[r2SCAN on HSE06 geometries] beta-Si3N4 (space group P63/m), Mg on Si's site next to Si on N's site, charge -2, spin 1/2, on the N site with 3 Si at a mean 1.74 Å, about Cs symmetry, nucleus: Si with 3 N at 1.76 to 1.78 Å and 1 Si at 2.21 Å, 2.21 Å from the atom with the most spin, mean of 2 alike: net spin within the atom's Voronoi cell = 0.034 electrons
[RPBE//rev-vdW-DF2] Si(CH3)3(OC(CH3)(CHC(CH3)(O)))* → Si(CH3)2(OC(CH3)(CHC(CH3)(O)))* + CH3* on the Ni(111) surface: transition-state energy referenced to the vapor-phase reactant = 2.17 eV
[r2SCAN+rVV10] amorphous Ta2O5 with 4.7 OH per nm², reaction O-H* + O-TiCl3* → (O)2TiCl2* + HCl (later ligand exchange; following O-H* + TiCl4 → O-TiCl3* + HCl; the grafted Ti is bonded to two O and one OH of the surface), 1.27 nm² cell (remark: may be largely strain; one patch of a glass that a learned potential made): d(Ti-O) of the new bond, product = 1.79 Å
[r2SCAN ΔSCF on r2SCAN+rVV10 geometries] (101) face of alpha-cristobalite SiO2 carrying 4.9 hydroxyls per square nanometre as single silanols, Cl atom (bonded to 2 Ga) of intact adsorbed Ga2Cl6, coverage 0.61 per nm² (remark: its lab check passed, but had no case like this; partly dissociated, with a bond stretched by over 18%): E_B(Cl 2p3/2) (adsorbate-free surface E_vac = 0, calibrated to one experimental line) = 205.91 eV
[HSE06 on r2SCAN geometries] indium zinc oxide (amorphous, 5 In per 1 Zn), In atom (bonded to 6 O; 3.79 Å from the defect) at an O vacancy holding two H (charge 0; as two H on metals; the missing O was bonded to 2 In and 1 Zn; nearest metals Zn at 1.9 Å, In at 2.2 Å, In at 2.4 Å, Zn at 3.2 Å and In at 3.4 Å) (remark: such values missed their lab check, which had only other elements; a learned potential made the glass; the structure isn't a minimum in HSE06): C_Q (e²qQ/h) of ¹¹⁵In = 217 MHz
[B2GP-PLYP-D3(BJ)//ωB97X-D3(BJ)] gas-phase dissociation V(OH)(OEt)3 → V(OH)(OEt)2 + OEt (remark: not checked against measurements; a structure keeps a stray imaginary mode): energy required to break the bond at T = 0 K = 3.70 eV
[DFT (PBEsol)] Pt, diffusion of platinum-site tin via platinum vacancies, path: the lowest for long-range travel (remark: this method missed its lab check): migration barrier at a hydrostatic volumetric strain of -1.5% = 1.518 eV, migration barrier at a hydrostatic volumetric strain of +1.5% = 1.381 eV, lowest migration barrier over all orientations under -2% biaxial strain in the (111) plane = 1.431 eV, lowest migration barrier over all orientations under +2% biaxial strain in the (111) plane = 1.343 eV, activation energy for migration in the most favorable orientation, uniaxially stressed along [100] to -1% strain = 1.395 eV, activation energy for migration in the most favorable orientation, uniaxially stressed along [100] to +1% strain = 1.347 eV
[r2SCAN with semicore states] amorphous indium gallium zinc oxide with an atomic ratio of In:Ga:Zn = 4:1:1, O atom (bonded to 3 In at 2.00 to 2.15 Å), defect-free, quenched sample 7 (remark: such values missed their lab check; a learned potential made the glass): ¹⁷O QCC (C_Q) = 3.91 MHz
[r2SCAN meta-GGA] gallium zinc oxide (amorphous, 1 Ga per 2 Zn), Zn atom (bonded to 5 O; to 4 O without the defect; 3.55 Å from the defect) at an O vacancy (charge +2; the missing O was bonded to 2 Ga and 2 Zn; nearest metals Zn at 2.1 Å, Ga at 2.2 Å, Ga at 2.5 Å, Zn at 2.6 Å and Zn at 3.1 Å) (remark: such values missed their lab check; a learned potential made the glass; includes a lasting rearrangement of the glass): ⁶⁷Zn C_Q = 23.7 MHz, quadrupolar asymmetry parameter η_Q = 0.76
[r2SCAN-D4/SMD//B3LYP-D4 with no outer waters] aqueous conversion of [Ta(C5H9NO2)(OH)5] (octahedral, singlet, ligand bound by 1 carboxyl O, protonated at amine N) to [TaO(C5H9NO2)(OH)3(H2O)] (octahedral, singlet, ligand bound by 1 carboxyl O, protonated at amine N), balanced by liquid water; ligand, in any protonation state: L-prolinate (remark: not checked against measurements): standard Gibbs free energy change at 25 °C = 0.6 kJ/mol
[r2SCAN meta-GGA] amorphous In-Ga oxide (In:Ga = 1:5), O atom (bonded to 4 Ga; to 3 Ga without the defect; 2.81 Å from the defect) at an O vacancy holding one H (charge +1; as H on metal; the missing O was bonded to 1 In and 2 Ga; nearest metals Ga at 1.7 Å, Ga at 1.8 Å, In at 2.6 Å, Ga at 3.3 Å and In at 3.7 Å) (remark: not checked against measurements; a learned potential made the glass; without the cell's charged background, about 0.2 eV higher per unit of positive charge; with the core hole its sign may differ): ΔE_B(O 1s, initial state) with respect to the pristine-film O average = 0.59 eV, defect-induced initial-state shift in the O 1s binding energy of the same atom = 0.58 eV
[HISS] O interstitial near the amorphous Al2O3/amorphous In3GaZn2O8 interface, 1.4 Å into the amorphous Al2O3 from interface 2, bonded to 1 Al + 2 O at charge +2, bonded to 3 Al + 1 In at charge -2 (remark: one site in one model; includes a wider rearrangement of the stack; the same calculation in HSE06 missed its lab check): disproportionation energy U_eff for 2 D^q → D^(q+1) + D^(q−1), q = -1 = -0.39 eV
[HSE06 hybrid DFT] Ge, vacancy next to a boron substitutional, net spin 1 μB at charge 0 and 0 μB at charge -1 (remark: the spin is unsure; the pair isn't bound at some charges; such values missed their lab check): free-to-bound emission linewidth at 0 K (electron capture in charge state 0) = 0.08 eV
[PBE0-D3(BJ)/SMD//B3LYP-D4] aqueous Si-Si cleavage reaction between HF and the SiH2(SiH3)-SiH3 cluster model of silicon, 4 further explicit waters, etchant at 1 mol/L, direct path with no adduct (remark: this method missed its lab check; the change with temperature is unreliable): per-bond log10 TST rate (rate in s⁻¹) for 1 M etchant at T = 80 °C = -5.1
[CCSD(T)//ωB97X-D3(BJ)] gaseous BMe2(NEt2), name: (diethylamino)dimethylborane (remark: not checked against measurements): adiabatic ionisation energy = 8.35 eV
[r2SCAN meta-GGA] GaSb (F-43m) with S on 6.25% of the Sb sites (1.1×10²¹ cm⁻³), periodic array of neutral dopants, at the undoped r2SCAN+rVV10 lattice, no spin-orbit coupling (remark: the same calculation in HSE06 missed its lab check; the Fermi level is uncertain; the sampled k-points may miss some valleys): Fermi energy referenced to the VBM = 1.027 eV, increase in the optical gap ΔE_g,opt = 0.576 eV
[r2SCAN+rVV10] InS monolayer with the GaSe structure on polar monolayer Ga2Se3 with the α-In2Se3 structure, 1×1 on 1×1 cells, the polar layer strained to fit, the polar layer's dipole towards GaSe-type InS, which lies on its fourfold side (remark: not checked against measurements): binding energy per area between adjacent layers = 15.08 meV Å⁻², interlayer distance between facing atomic planes = 3.110 Å, electrostatic potential jump across the slab, top minus bottom vacuum = 1.180 V, electron transfer from the polar layer to GaSe-type InS = 1.23 ×10¹² cm⁻²
[r2SCAN with half a core hole] indium zinc oxide (amorphous, 1 In per 5 Zn), O atom (neighbours Zn at 1.91 Å (which has 4 O), Zn at 1.94 Å (4 O), Zn at 1.95 Å (4 O), Zn at 2.11 Å (4 O)), defect-free, quenched sample 4, 1 eV broadening, energy scale calibrated to ZnO's measured peak (remark: such values missed their lab check; a learned potential made the glass): oxygen K-edge XAS onset (0.25 Mb cross-section threshold) = 531.96 eV, O K-edge XAS centroid (528–548 eV) = 538.86 eV, position of the only O K-edge absorption peak = 537.4 eV
[r2SCAN ΔSCF on r2SCAN+rVV10 geometries] hydroxylated hexagonal La2O3(0001), with 10.0 OH per nm², O atom (in C7H12NOZr; bonded to H and Zr; accepting 2 H bonds from O) of the adsorbed product of the step O-Zr(C5H5)(NMe2)2* + H2O → O-Zr(C5H5)(NMe2)(OH)* + HNMe2 (earlier: ZrCp(NMe2)3 binds at O-H and loses NMe2 as HNMe2), coverage 0.83 per nm² (remark: its lab check passed, but had no case like this; one of several forms of this termination; the surface is metastable, as it has a lower form; the substrate's O line converged slowly; the product may have lower forms; a little less sure, as it converged slowly): O 1s binding energy shift relative to the substrate peak = 2.49 eV, core-hole screening contribution to the O 1s BE shift relative to the substrate signal = 1.37 eV
[rev-vdW-DF2] CCHCHCC on the (001) face of Al/Cu-terminated η2-CuAl in the b < c < a setting: shortest interfacial C–Al bond, adsorbate C to surface Al = 1.97 Å, shortest interfacial C–Cu bond, adsorbate C to surface Cu = 2.18 Å, d_max(C-C) within the adsorbate = 1.45 Å, maximum C-H bond length within the adsorbate = 1.10 Å
[DFT (PBEsol)] aminated monoclinic HfO2(001) covered with bridging NH2 (3.8 per nm²) and bridging OH (3.8 per nm²), band of the scissor of NH2 bonded to two Hf (2 modes per cell) at the reacting site before the step N-H* + MoO2Cl2 → N-MoO2Cl* + HCl, 1.1 nm² cell (remark: not checked against measurements): infrared intensity I_⊥ (per cell, field perpendicular to the surface plane) = 45 km/mol
[r2SCAN-D4//ωB97X-D3(BJ)] gas-phase abstraction from RuH2(PF3)4 by CH3 to form RuH(PF3)4 and CH4 (remark: the same calculation in ωB97M-V missed its lab check on activation energies): enthalpy of the doublet transition state relative to the separated reactants at 298 K = -5.5 kJ/mol
[DFT-LDA] Co-doped (21-31) twin boundary in hcp Ru, substituting for Ru, 1.07 solute atoms per nm² (remark: the functionals differ on the solute's moment): m_Co, magnetic moment of the Co solute = 0.00 μ_B
[r2SCAN+rVV10] bilayer of α-In2Se3-type In2Te3 (fourfold side down) in AbBcA BaAcB stacking, sites lettered from the bottom, anions in capitals (remark: not checked against measurements; rough, as the gap is nearly or fully closed; a layer's own planes slip at some shifts, so it may keep its form only by symmetry): top of the valence band at 0.29 of the distance from Γ to M referred to the vacuum level above = -5.794 eV, layer 1 character of the valence-band maximum (bottom layer = 1) = 0.00 %, layer 2 character of the valence-band maximum (bottom layer = 1) = 100 %, E_CBM(M) − E_vac (top side) = -5.649 eV, share of the CBM partial charge density in layer 1 from the bottom = 92 %, share of the CBM partial charge density in layer 2 from the bottom = 8 %
[PBEsol on r2SCAN geometries] Rh atom dissolved interstitially in amorphous GeS2, charge +1, mean over cells (remark: not checked against measurements; a learned potential made the glass; the guest binds to a flaw of the glass in some cells; the glass settles at the lowest site, which raises the barrier): barrier for 10 Å migration out of its deepest site = 2.07 eV
[LAK on r2SCAN geometries] gallium zinc oxide (amorphous, 2 Ga per 1 Zn), O atom (bonded to 2 Ga and 1 Zn at 1.81 to 1.92 Å), defect-free, quenched sample 7 (remark: such values missed their lab check; a learned potential made the glass): ¹⁷O QCC (C_Q) = 5.52 MHz
[r2SCAN meta-GGA] amorphous indium gallium zinc oxide with an atomic ratio of In:Ga:Zn = 2:3:1, O atom (bonded to 1 In and 2 Ga; to 2 In and 2 Ga without the defect; 2.54 Å from the defect) at an O vacancy with one H 2.9 Å away (charge -1; as H on metal; the missing O was bonded to 1 In and 2 Ga; the metals nearest to the vacant site are Ga at 1.4 Å, Ga at 1.6 Å, In at 2.2 Å, Ga at 2.8 Å and Ga at 3.5 Å) (remark: such values missed their lab check; a learned potential made the glass; metals trap two of the electrons, and in HSE06 such forms are almost never as stable as charge +1): ¹⁷O QCC (C_Q) = 5.32 MHz, quadrupolar asymmetry parameter η_Q = 0.40
[r2SCAN+rVV10//rev-vdW-DF2] reaction Ta(CH3)3Cl2* + H* → Ta(CH3)2Cl2* + CH4* on Al-terminated Al3Ta(110) precovered with 17.2 H per nm², 1.4 nm² cell (remark: the same calculation in rev-vdW-DF2 missed its lab check on clean surfaces' barriers; the surface itself rearranges; the layer rearranges into a higher form than its reference, and a lower one may exist; the barrier may be too high, as the path starts above the reactants' lowest state; the search may have missed a lower arrangement of the layer; may include a further rebuilding of the surface): activation barrier from reactants adsorbed at infinite separation = 3.09 eV
[r2SCAN ΔSCF] 4H-SiC (space group P6_3mc, no. 186), carbon self-interstitial next to a titanium-for-silicon substitution, 4H polytype, charge -2, on the Si site with 4 C at 1.88 to 1.89 Å and the C site with 4 Si at 1.88 to 1.90 Å, atom: Ti with 5 C at 1.96 to 2.07 Å, part of the defect (remark: such values missed their lab check, which had only other elements): Ti 2p BE shift referenced to the titanium-on-silicon defect with charge 0 = -2.02 eV, initial-state component of the Ti 2p XPS chemical shift, referenced to titanium substituting for silicon in the 0 charge state = -2.03 eV, final-state screening term in ΔE_B(Ti 2p) relative to Ti_Si(q = 0) = 0.01 eV
[HISS] interstitial O near the interface of amorphous HfO2 on amorphous InGaZnO4, 0.8 Å into the amorphous HfO2 from interface 2, bonded to 1 Hf + 1 In + 1 O at charge 0, bonded to 3 Hf + 1 In at charge -2 (remark: one site in one model; a metastable level in HSE06; not converged with the cell's size; the same calculation in HSE06 missed its lab check): E_t − E_v (-1/-2), a-InGaZnO4 = 2.44 eV
[r2SCAN on HSE06 geometries] alpha-Al2O3 (space group R-3c, no. 167), interstitial tungsten, charge +2, spin 1, about S6 symmetry, nucleus: O with 4 Al at 1.86 to 2.00 Å, 3.3 Å from the atom with the most spin, mean of 6 alike: quadrupolar coupling constant χ of oxygen-17 = 2.22 MHz, net spin within the atom's Voronoi cell = 0.002 electrons
[r2SCAN-D4//ωB97X-D3(BJ)] gas-phase ion-pair formation e⁻ + MoO2(NMe2)2 → MoO2(NMe2)⁻ + NMe2⁺ (rearranged) + e⁻ (remark: not checked against measurements): 0 K thermochemical limit for the reaction = 7.94 eV